When solid Mo(C5H4tBu)2H2 (molecular crystal, sp. gr. P-1, Z(primitive) = 2) is calculated with r2SCAN+rVV10//rev-vdW-DF2 (remark: the same calculation in rev-vdW-DF2 missed its lab check on differences between like compounds), the Δ_subH at 298 K is 120.6 kJ mol⁻¹.